DFT results

SrO (strontium monoxide) (P6_3/mmc), (10-11) surface, 9.0 Å film | HSE06 | calculated band gap 2.93 eV [expt.: bulk SrO (phase not stated): band gap = 5.7 eV (indirect, approximate)]
Be4SiC3N8 (C2) | r2SCAN | mean electron effective mass 0.40 electron masses
Zr5N5O2 (C2/m), neutral C interstitial, 36-atom cell, from the pure elements | r²SCAN+SOC | formation energy 2.75 eV
ordered MgSe0.5Te0.5 (P3m1), (11-20) surface, 13.2 Å film | LDA | electron affinity 3.92 eV
SrRhSn (P4/nmm) | HSE06 | calculated band gap 0.00 eV
Li4OBr2 (I4/mmm), (1 0 0) surface, 5.8 Å film | PBEsol | surface energy 0.42 J/m²
Mg3Pb4S7 (R-3m) | mBEEF | calculated widest gap near the Fermi level 0.424 eV | calculated gap between filled and empty levels 0.424 eV
SnGe2Si7 (P1), neutral Si vacancy (site 2 of 7), 30-atom cell, from the pure elements | r2SCAN (remark: doubtful) | formation energy 2.32 eV
WTaAs3 (C2/m), (1 0 0) surface, 5.5 Å film | HSE06 (remark: doubtful) | work function 4.98 eV
In2GaAl3P6 (P3m1), neutral vacancy on the In sublattice (site 2 of 2), 36-atom cell | LDA | largest spin moment on one atom 0.243 μB
Ti3AuAl2 (Cmmm) | r²SCAN+D3(BJ)+SOC | density of states within about 0.2 eV of the Fermi level 0.930 states/eV per atom
EuHg (Pm-3m), neutral Hg-on-Eu antisite, 32-atom cell, Hg-rich | MACE-MPA-0 (machine-learned potential) | formation energy -0.32 eV